First-principles data

We ran r²SCAN on HfMn6GaGe5 (space group P6mm) and found that its formation energy is -0.25 eV/atom.
When Zr2RhZn2In6 (space group P4/mmm) is calculated with r²SCAN, the formation energy is -0.38 eV/atom.
When Chevrel-phase Mo3Te4 is calculated with r²SCAN, the reflectance (450 nm) is 42 %, the reflectance (550 nm) is 38 %, the reflectance (633 nm) is 40 % and the reflectance (650 nm) is 41 %.
We ran r²SCAN on CaRu2Zn3 (space group P6/mmm) and found that its field gradient Vzz (Ca) is 5.99 ×10²¹ V/m², its field gradient's asymmetry (Ca) is 0.00, its quadrupole coupling size (Ca) is 5.91 MHz, its highest NQR line (Ca) is 1.27 MHz, its field gradient Vzz (Ru) is -8.68 ×10²¹ V/m² and its field gradient's asymmetry (Ru) is 0.00.